Calculated properties

crystal & symmetry & case & method & remark & result & lab value \\
\hline
rhombohedral Ba3La4Se9 & R3 & - & DFT (PBEsol) & without LO-TO splitting & highest zone-center phonon frequency 212 cm⁻¹ & - \\
AuAg2In & P4/mmm & - & PET-OMAD-S (machine-learned potential) & without LO-TO splitting & highest zone-center phonon frequency 151 cm⁻¹ & - \\
cubic In2MnCuF6 & Fm-3m & - & DFT (PBEsol) & - & volume 14.0 Å³ per atom & - \\
rock-salt BaO & Fm-3m & +2.4% biaxial strain in the (001) plane, other dimensions held & DFT-LDA & - & lowest optical phonon at the zone centre (negative if imaginary) 17.00 cm⁻¹; mean electronic relative permittivity 4.264; long-wavelength refractive index (mean over directions) 2.065; birefringence (extraordinary less ordinary index) 0.016 & unstrained BaO (Fm-3m): electronic permittivity = 4 (298 K), refractive index = 1.98 (at 589.3 nm, 293 K) \\